Calculations on thermal atomic layer deposition of Co on Co(0001) using CoH(PF3)4, O2 and NH3, pulsed in that order (doses: 10 Pa for 2 s then 100 Pa for 10 s then 100 Pa for 10 s, with 5 s purges) with a mean-field microkinetic model on r2SCAN+rVV10//rev-vdW-DF2 (worse than guessing on published processes) (remark: this model missed its lab check; no growth of Co, with solid Co3O4 favoured; that may be false, as this functional puts deposition too far uphill; not yet steady; a gap in growth may be false, as a full layer can jam in the model) yield a net Co growth per cycle (400 °C) of 0.096 atoms/nm².